vacant Si site near the interface of SiO₂ on 4H-SiC(1-100), in 4H-SiC, 3.8 Å from interface 2, site coordinated by 4 C | r2SCAN (remark: one site in one model; the defect moves or rebonds away from this site; the same calculation in HSE06 missed its lab check) | +2/+1 CTL referenced to the 4H-SiC VBM 0.84 eV | +1/0 CTL referenced to the 4H-SiC VBM 1.51 eV | 0/-2 CTL referenced to the 4H-SiC VBM 1.76 eV